{"formula": "bare Cu(111) surface", "case": "C atom (in C6H15InN; bonded to 2 H and 2 C) of reacted (3-dimethylaminopropyl)dimethylindium (split into C6H15InN (on Cu) and CH3 (on Cu)), coverage 1.14 per nm²", "xc": "r2SCAN+rVV10", "remark": "other products may be lower", "shortest C-H bond distance [angstrom]": 1.10, "longest C–H bond length [angstrom]": 1.11, "minimum C–C bond length [angstrom]": 1.51, "max. C-C bond distance [angstrom]": 1.52, "z − z(top heavy atom of the adsorbate-free surface) [angstrom]": 3.0}